Ti-doped Σ3 (112)[1-10] symmetric tilt grain boundary of fcc Rh, most energetically favourable site, 1 impurity atom per 0.71 nm² by r2SCAN → shortest Ti-Rh distance from the solute 2.64 Å, Bader charge of the Ti solute 1.55 e, Voronoi volume of the Ti solute 13.5 Å³
the gas-phase dissociative electron attachment e⁻ + CHCl=CHCl → CHClCCl + H⁻, parent molecule: (Z)-1,2-dichloroethylene by B2GP-PLYP-D3(BJ)//ωB97X-D3(BJ) (remark: not checked against measurements) → thermochemical threshold energy at 0 K 4.09 eV
amorphous SiO2 surface bearing 4.1 OH groups per nm², reaction O-H* + Mo(C6H6)2 → O-Mo(C6H6)(C6H6·H)* at a full inhibitor layer of acetic acid (bound by AcOH + OH* → C2H3O2* + H2O; 3.4 per nm²), less one molecule per cell,, 1.45 nm² supercell, gas pressure 10 Pa by transition-state theory on rev-vdW-DF2//r2SCAN+rVV10 (remark: not checked against measurements; an unconfirmed saddle; one patch of a glass that a learned potential made; the slab has a lower form; with estimated vibrations) → log10 of the rate constant of the reaction from the adsorbed state in s⁻¹ (250 °C) -3.2
N on O's site with added F near the interface of amorphous SiO2 on amorphous InGaZnO4 (model 2), 1.5 Å into the a-InGaZnO4 from interface 1 by HSE06 (remark: one site in one model) → net spin moment (charge state +2) 2 μB, largest Hirshfeld spin of one atom, on N (charge state +2) 1.03 μB